tetragonal GaBaSbF (space group P4/nmm), neutral point defect V_F, 32-atom supercell, referenced to the pure elements by DFT (r2SCAN) -> formation energy 6.23 eV
hexagonal NiCrP (space group P6̄2m), neutral point defect Ni_Cr, 27-atom supercell, referenced to the pure elements by DFT (PBEsol) -> formation energy -0.05 eV
Ta2MoSi2C5 (space group P3m1), neutral C-on-Mo antisite, 40-atom cell, from the pure elements by MACE-MPA-0 (machine-learned potential) -> formation energy 2.52 eV
In3AlN3As (space group P3m1), neutral As-on-In antisite (site 2 of 3), 32-atom cell, from the pure elements by r²SCAN+SOC -> formation energy 2.80 eV
Rh2NiAl3 (space group P4/mmm), neutral Al vacancy (14-fold site), 24-atom cell, from the pure elements by PET-OMat-S (machine-learned potential) -> formation energy 2.24 eV
tetragonal Ga₄CuPt₃Y₂ (space group P4̄m2), neutral point defect Pt_Ga (site 3 of 3), 30-atom supercell, referenced to the pure elements by hybrid DFT (HSE06) (remark: doubtful: it includes the strain energy of another functional's geometry) -> formation energy 0.50 eV
tetragonal AlTa₅Si₂ (space group I4/mcm), neutral point defect V_Ta (11-fold site), 32-atom supercell, referenced to the pure elements by hybrid DFT (HSE06) (remark: doubtful: it includes the strain energy of another functional's geometry) -> formation energy 4.38 eV
Bi₂Sb₄SeTe₈, neutral point defect Se_Sb (site 3 of 4) in a sheet, 30-atom supercell, referenced to the pure elements by DFT (r2SCAN) -> formation energy 1.25 eV
hexagonal Pd₆BaGe₄ (space group P6̄m2), neutral point defect V_Ge (10-fold site), 33-atom supercell, referenced to the pure elements by optB88-vdW (remark: doubtful: it includes the strain energy of another functional's geometry) -> formation energy 0.89 eV
triclinic Hf₂Ti₅C₂N₅ (space group P1̄), neutral point defect V_N (next to 3 Hf and 3 Ti), 28-atom supercell, referenced to the pure elements by hybrid DFT (HSE06) (remark: doubtful: it includes the strain energy of another functional's geometry) -> formation energy 2.95 eV
tetragonal Sn₂AlY (space group P4/mmm), neutral point defect V_Sn, 32-atom supercell, referenced to the pure elements by r²SCAN+D3(BJ) -> formation energy 0.70 eV
cubic Pd₂ScY (space group Fm3̄m), neutral point defect V_Sc, 32-atom supercell, referenced to the pure elements by DFT (r2SCAN) -> formation energy 1.55 eV
tetragonal ordered Hf₁.₅Zr₀.₅Pd (space group P4mm), neutral point defect Zr_Hf (next to 5 Hf, 4 Pd and 4 Zr), 24-atom supercell, referenced to the pure elements by DFT (PBEsol) -> formation energy 0.05 eV
Rh2CuAl8 (space group C2/m), neutral Cu-on-Rh antisite, 33-atom cell, from the pure elements by DFT (r2SCAN) -> formation energy 2.07 eV
Y8Sn5Bi (space group I-4), neutral H interstitial, 28-atom cell, from the pure elements by PET-OMat-S (machine-learned potential) -> formation energy -0.24 eV
trigonal Al₃NiY₃Ge₂ (space group P31m), neutral point defect Ge_Al, 27-atom supercell, referenced to the pure elements by DFT (r2SCAN) -> formation energy 0.37 eV
rhombohedral ordered In₀.₂₅Al₀.₇₅As₀.₅Sb₀.₅ (space group R3m), neutral point defect Sb_Al (next to 1 As and 3 Sb), 32-atom supercell, referenced to the pure elements by hybrid DFT (HSE06) (remark: doubtful: it includes the strain energy of another functional's geometry) -> formation energy 2.62 eV
TaMoCuAl8 (space group Cm), neutral Al vacancy (next to 8 Al, 2 Cu and 2 Ta), 33-atom cell, from the pure elements by MACE-MPA-0 (machine-learned potential) -> formation energy 1.23 eV
orthorhombic NiSbAs (space group Pmn2₁), neutral point defect Ni_As, 24-atom supercell, referenced to the pure elements by hybrid DFT (HSE06) (remark: doubtful: it includes the strain energy of another functional's geometry) -> formation energy 1.64 eV
CuF3 (space group P6322), neutral F vacancy, 24-atom cell, Cu-rich by DFT (r2SCAN) -> formation energy -3.00 eV
trigonal Al₆Cu₂CoIr (space group P3m1), neutral point defect Cu_Co, 40-atom supercell, referenced to the pure elements by DFT (PBEsol) -> formation energy 0.59 eV
tetragonal Ga₄NP₂As (space group P4̄m2), neutral point defect Ga_As, 32-atom supercell, referenced to the pure elements by DFT (r2SCAN) -> formation energy 1.86 eV
tetragonal ordered Cd₀.₅Zn₀.₅O (space group I4̄2d), neutral point defect Oᵢ, 32-atom supercell, referenced to the pure elements by PBEsol+D3(BJ) (remark: doubtful: it includes the strain energy of another functional's geometry) -> formation energy 1.38 eV
tetragonal AgNi₄La₂P₃ (space group P4̄m2), neutral point defect Ag_Ni (site 3 of 3), 30-atom supercell, referenced to the pure elements by SevenNet-0 (machine-learned potential) -> formation energy 1.21 eV